DFT results

DFT (LDA) run on HfSnSe2Te2 in Pm, -1.2% biaxial strain in the (100) plane finished: near-Fermi-level density of states (DOS, window half-width ≈ 0.2 eV) = 0.223 states/eV per atom
PBE+D3(BJ) run on 1T-TaSe2, -4.5% biaxial strain in the (0001) plane finished: near-Fermi-level density of states (DOS, window half-width ≈ 0.2 eV) = 0.448 states/eV per atom, mean Fermi speed = 6.589 10⁵ m/s, strain energy per atom = 50.73 meV/atom, avg. in-plane stress (+ = tension) = -8.943 GPa
optB86b-vdW run on CdGeP2 in R3m, on the lattice of PbGeP2 finished: near-Fermi-level density of states (DOS, window half-width ≈ 0.2 eV) = 0.364 states/eV per atom, mean Fermi speed = 3.262 10⁵ m/s
LAK run on ordered Si0.5Sn0.5 in P3m1, -1% biaxial strain in the (11-20) plane finished: near-Fermi-level density of states (DOS, window half-width ≈ 0.2 eV) = 0.127 states/eV per atom
DFT (PBE) run on LiPtF6 in R-3 finished: near-Fermi-level density of states (DOS, window half-width ≈ 0.2 eV) = 1.010 states/eV per atom
DFT (PBEsol) run on HfWSe5 in I4mm, at 3 GPa finished: near-Fermi-level density of states (DOS, window half-width ≈ 0.2 eV) = 0.547 states/eV per atom
DFT (PBE) run on RuSi2 in Fm-3m finished: near-Fermi-level density of states (DOS, window half-width ≈ 0.2 eV) = 0.781 states/eV per atom, mean Fermi speed = 5.340 10⁵ m/s
DFT (PBE) run on ZnAl4 in Ccce (remark: doubtful: the k-mesh, or the interpolation on it, may be too coarse) finished: near-Fermi-level density of states (DOS, window half-width ≈ 0.2 eV) = 0.378 states/eV per atom
DFT (PBE) run on HfWZn6 in P4/mmm finished: near-Fermi-level density of states (DOS, window half-width ≈ 0.2 eV) = 0.281 states/eV per atom
DFT (LDA) run on hexagonal close-packed Ta finished: near-Fermi-level density of states (DOS, window half-width ≈ 0.2 eV) = 1.302 states/eV per atom, mean Fermi speed = 4.820 10⁵ m/s
DFT (PBE) run on ordered W0.5Mo0.5Ge0.5Si1.5 in Cm, +1% biaxial strain in the (001) plane finished: near-Fermi-level density of states (DOS, window half-width ≈ 0.2 eV) = 0.129 states/eV per atom, strain energy per atom = 4.078 meV/atom, avg. in-plane stress (+ = tension) = 4.446 GPa
DFT (PBEsol) run on fluorite-type LaH2 in Fm-3m, +1.5% uniaxial strain along [001], other dimensions held finished: near-Fermi-level density of states (DOS, window half-width ≈ 0.2 eV) = 0.323 states/eV per atom, mean Fermi speed = 5.015 10⁵ m/s, strain energy per atom = 0.921 meV/atom, σ (uniaxial, tension positive) = 1.357 GPa